DFT results

compound; space group; system; method; result; expt.
InCu2Gd2H2; #127; -; DFT (r2SCAN); "density 8.35 g/cm³; cohesive energy 3.73 eV/atom; states at Fermi level 0.305 per eV per atom"; -
BeMgH4; #82; -; DFT (r2SCAN); volume 11 Å³/atom; -
TcNa3Cl6; #148; -; DFT (r2SCAN); calculated least direct gap 0.74 eV; -
SnZr7; #200; spin-unpolarized; DFT (r2SCAN); formation energy -0.2 eV/atom; -
LiYZrO4; Cmc21; -; DFT (r2SCAN); magnetic moment 0.0 μB/atom; -
LiCo5; Cmmm; -; DFT (r2SCAN); formation energy 0.1 eV/atom; -
GaNi4Mn2Ge; #12; -; DFT (r2SCAN); "largest atomic moment 3.60 μB; magnetisation 1.13 T; size of the spin polarisation at Fermi level 2 %; lead of parallel spins over the best other order 59 meV per magnetic atom"; -
CsCl-type AuCs; #221; start: r²SCAN; GW (G0W0 from r2SCAN); calculated band gap 2.4 eV; optical gap = 2.6 eV (CsCl type, 298 K)